Computed values

Calculations on Ti3C2 in R-3m with DFT (r2SCAN) yield an electronic DOS in a window of about ±0.2 eV centered on the Fermi energy of 0.523 states/eV per atom, an intraband plasma frequency ω<sub>p</sub> (isotropic average) of 3.260 eV, a free-carrier plasma energy in the ab plane of 3.472 eV, a ħω_p,c of 2.788 eV, a direction-averaged ρλ of 16.40 10⁻¹⁶ Ω m² and a bulk resistivity × MFP, basal plane of 14.49 10⁻¹⁶ Ω m².
With r2SCAN+D3(BJ)-ATM, we obtain for YTi<sub>2</sub>N<sub>3</sub> in P-3m1 an electronic DOS in a window of about ±0.2 eV centered on the Fermi energy of 0.335 states/eV per atom.
Calculations on YPd<sub>3</sub>P in I4mm with mBEEF yield an electronic DOS in a window of about ±0.2 eV centered on the Fermi energy of 0.550 states/eV per atom.
With r2SCAN+SOC, we obtain for TiGaSi in Cmcm (+2.4% isotropic strain within the (001) plane) an electronic DOS in a window of about ±0.2 eV centered on the Fermi energy of 0.483 states/eV per atom, an E(ε) − E(0) of 11.28 meV per atom and an average in-plane normal stress (+ tensile, − compressive) of 4.964 GPa.
Calculations on Ti<sub>4</sub>VC<sub>4</sub> in I4/m (in the Ti<sub>4</sub>HfC<sub>4</sub> lattice) with DFT (PBEsol) yield an electronic DOS in a window of about ±0.2 eV centered on the Fermi energy of 0.511 states/eV per atom.
With SCAN+rVV10, we obtain for HfIn3N4 in Pm-3m (+1.6% biaxial strain in the (110) plane, other dimensions held) an electronic DOS in a window of about ±0.2 eV centered on the Fermi energy of 0.266 states/eV per atom, an E(ε) − E(0) of 6.094 meV per atom and an average in-plane normal stress (+ tensile, − compressive) of 5.952 GPa.
With TPSS, we obtain for Co<sub>2</sub>AlSi in Fm-3m (+0.8% isotropic strain within the (110) plane) an electronic DOS in a window of about ±0.2 eV centered on the Fermi energy of 0.285 states/eV per atom, a mean Fermi speed of 6.226 10⁵ m/s, a degree of spin polarisation around E<sub>F</sub> of 62.39 % and a max. atomic spin moment m<sub>s</sub> of 0.629 μB.
Calculations on Ag<sub>2</sub>Cu<sub>5</sub>Al in I4/mmm (in the Ag<sub>2</sub>Zn<sub>5</sub>Al lattice) with HSE12s yield an electronic DOS in a window of about ±0.2 eV centered on the Fermi energy of 0.177 states/eV per atom.
With hybrid DFT (HSE06), we obtain for Zr2CSn in R-3m (on the lattice of Ti2CSn) an electronic DOS in a window of about ±0.2 eV centered on the Fermi energy of 0.273 states/eV per atom and a mean Fermi speed of 6.278 10⁵ m/s.
Calculations on TaPd<sub>2</sub> in Immm (uniaxial [001] strain of -2.25%, laterally clamped) with DFT (r2SCAN) yield an electronic DOS in a window of about ±0.2 eV centered on the Fermi energy of 0.546 states/eV per atom, a mean Fermi speed of 5.459 10⁵ m/s, an E(ε) − E(0) of 9.431 meV per atom and a tension-positive uniaxial stress of -9.079 GPa.
With DFT (r2SCAN), we obtain for Hf<sub>2</sub>MoCu in Fm-3m (in the Hf<sub>2</sub>MoPd lattice) an electronic DOS in a window of about ±0.2 eV centered on the Fermi energy of 0.675 states/eV per atom and a mean Fermi speed of 4.249 10⁵ m/s.
Calculations on Ba<sub>2</sub>ScSnO<sub>6</sub> in Fm-3m with OFR2 yield an electronic DOS in a window of about ±0.2 eV centered on the Fermi energy of 0.790 states/eV per atom.
With hybrid DFT (HSE06), we obtain for Y<sub>2</sub>GaSi<sub>2</sub> in P4/mbm (remark: doubtful: the k-mesh, or the interpolation on it, may be too coarse) an electronic DOS in a window of about ±0.2 eV centered on the Fermi energy of 0.312 states/eV per atom.
With r2SCAN+rVV10, we obtain for YCuAs in P6<sub>3</sub>/mmc an electronic DOS in a window of about ±0.2 eV centered on the Fermi energy of 0.484 states/eV per atom.
With BLYP, we obtain for LaIrPt in Imma an electronic DOS in a window of about ±0.2 eV centered on the Fermi energy of 0.675 states/eV per atom.
Calculations on AgNiP in P4/nmm (in the MgNiP lattice) with SCAN yield an electronic DOS in a window of about ±0.2 eV centered on the Fermi energy of 0.662 states/eV per atom.
Calculations on Zr<sub>2</sub>MoAu in P4/mmm with MS-PBEl yield an electronic DOS in a window of about ±0.2 eV centered on the Fermi energy of 0.780 states/eV per atom and a mean Fermi speed of 4.028 10⁵ m/s.
With DFT (LDA), we obtain for VFeCoGa in F-43m an electronic DOS in a window of about ±0.2 eV centered on the Fermi energy of 1.085 states/eV per atom, a mean Fermi speed of 1.427 10⁵ m/s, a degree of spin polarisation around E<sub>F</sub> of 44.21 % and a max. atomic spin moment m<sub>s</sub> of 0.406 μB.
Calculations on TaCr2Mn in F-43m (+2.4% biaxial strain in the (111) plane) with hybrid DFT (HSE06) yield an electronic DOS in a window of about ±0.2 eV centered on the Fermi energy of 0.275 states/eV per atom, a mean Fermi speed of 2.810 10⁵ m/s, an E(ε) − E(0) of 15.29 meV per atom and an average in-plane normal stress (+ tensile, − compressive) of 8.690 GPa.
With N12-SX, we obtain for Pd<sub>2</sub>In in Fd-3m an electronic DOS in a window of about ±0.2 eV centered on the Fermi energy of 0.491 states/eV per atom.
Calculations on L21 ZrAu<sub>2</sub>In with DFT (r2SCAN) yield an electronic DOS in a window of about ±0.2 eV centered on the Fermi energy of 0.331 states/eV per atom, an intraband plasma frequency ω<sub>p</sub> (isotropic average) of 5.299 eV and a direction-averaged ρλ of 14.63 10⁻¹⁶ Ω m².
With DFT (PBEsol), we obtain for TiV<sub>3</sub>In<sub>2</sub>C<sub>2</sub> in P3m1 an electronic DOS in a window of about ±0.2 eV centered on the Fermi energy of 0.596 states/eV per atom, a Voigt–Reuss–Hill shear modulus of 105.1 GPa, a Young's modulus (Voigt–Reuss–Hill average) of 259.0 GPa, a C11 of 297.1 GPa, a C12 of 82.60 GPa and a C13 of 101.9 GPa.
Calculations on NiAlP in F-43m with SG4 yield an electronic DOS in a window of about ±0.2 eV centered on the Fermi energy of 0.185 states/eV per atom, a mean Fermi speed of 4.805 10⁵ m/s, a Voigt–Reuss–Hill shear modulus of 49.94 GPa, a Young's modulus (Voigt–Reuss–Hill average) of 135.0 GPa, a C11 of 185.7 GPa and a C12 of 134.1 GPa.
With DFT (LDA), we obtain for CoNiGe<sub>4</sub> in R-3m an electronic DOS in a window of about ±0.2 eV centered on the Fermi energy of 0.318 states/eV per atom.